Computed values

Compound	Space group	System	Method	Remark	Result
MgCd3Te4	P-43m	In substitutional on Cd (In_Cd), in the growth that favours it most	r²SCAN+rVV10 with HSE06 band edges	further charges may be stable	defect formation energy ΔH_D,q (q = +1, E_F = E_V) -0.93 eV; defect formation energy ΔH_D,q (q = -1, E_F = E_V) 2.94 eV
V2O3(SeO3)2	P21/c	W on V's site, site 4e at 0.04 0.17 0.43	r²SCAN+rVV10 with HSE06 band edges	-	PL band width W(300 K) for hole capture by the 0 state 0.54 eV
Nb5B6	Cmmm	neutral vacancy on the Nb sublattice (V_Nb), site 2a at 0 0 0, Nb-rich	DFT-r2SCAN	-	formation energy 3.42 eV
ZrIn2	I41/amd	neutral vacancy on the In sublattice (V_In), site 8e at 0 0.25 0.12, In-rich	DFT-r2SCAN	-	formation energy 0.90 eV